Formula & Case & Functional & Remark & Surface density of contacts between the film's N and the electrode's Pt [per nm²] & Minimum d(N–Pt) across the interface (film N, electrode Pt) [Å] & Average N(film)–Pt(electrode) contact distance [Å] & Surface density of contacts between the film's Al and the electrode's Pt [per nm²] & Minimum d(Al–Pt) across the interface (film Al, electrode Pt) [Å] & Average Al(film)–Pt(electrode) contact distance [Å] \\
\hline
a shorted capacitor of wurtzite AlN (0001) between Pt(111) electrodes & 8 cation planes thick, fcc Pt strained to fit the film, abrupt single-domain model, with 1 N removed and 1 O added for each outermost cation at its top interface, polarized toward the top interface, at the interface that the polarization points away from & r2SCAN+rVV10 & not checked against measurements; an electrode reconstructed & 12.0 & 2.18 & 2.18 & 28.0 & 2.75 & 2.98 \\